When SnSiO4 (Cmmm) is calculated with LDA, the formation energy is -2.43 eV/atom.